{"compound": "Cu2AsBr", "space_group": "P3m1", "method": "PBEsol", "average DOS within approximately ±0.2 eV of the Fermi level [states/eV per atom]": 0.323, "mean carrier speed at the Fermi energy [10⁵ m/s]": 5.406}
{"compound": "GaSe", "system": "2D slab, in the unit cell of GaTe", "method": "HSE06@PBE", "ionisation energy [eV]": 6.00}
{"compound": "Cs2AuCuO2", "space_group": "C2/m", "method": "PBEsol", "frequency of the lowest Γ-point optical mode (negative values denote imaginary frequencies) [cm^-1]": 30.45}
{"compound": "MgZn2O3", "space_group": "P3m1", "system": "P3m1 ordering, 33% unlike pairs", "method": "rigid-ion Morse (force field)", "energy per atom referenced to the P3m1-ordered phase with 17% unlike pairs [meV atom⁻¹]": -0.159}
{"compound": "D0a TaNi3", "system": "under uniaxial strain of +1.5% in the [001] direction, other dimensions fixed", "method": "PBE", "calculated band gap [eV]": 0.00}
{"compound": "Ba3B2As4", "space_group": "P212121", "method": "PBE", "remark": "doubtful: it includes the strain energy of another functional's geometry", "E_f [eV per atom]": -0.58}
{"compound": "In2GaAlO6", "space_group": "Cm", "system": "+1.6% uniaxial strain along [010]", "method": "PBE", "first-shell O bond distance (max.) [Å]": 2.222, "mean lateral strain ε_lat [%]": -0.443}
{"compound": "SrZrNi2Sb2", "space_group": "R3m", "method": "PBE", "remark": "doubtful", "unit-cell parameter c [Å]": 24.26}